* orthorhombic Ba2AgO3 (space group Immm): PBEsol mean atomic volume 17.6 Å³ per atom
* orthorhombic Sc2S2Te (space group Immm), +3% biaxial strain in the (100) plane: r2SCAN mean atomic volume 26.4 Å³ per atom
* orthorhombic SnHfO4 (space group Pmn2_1): r2SCAN mean atomic volume 12.3 Å³ per atom
* AgSnSb (space group F-43m): LDA mean atomic volume 25.0 Å³ per atom